Simulation summary

Compound; Space group; Method; Remark; Enthalpy of mixing ΔH_mix from the I4/mmm end members LaIr2B2N and LuIr2B2N [meV/atom]
orthorhombic LaLuIr4B4N2; Cmmm; DFT-r2SCAN; doubtful: the cell and its end members may not have kept one structure; 7.548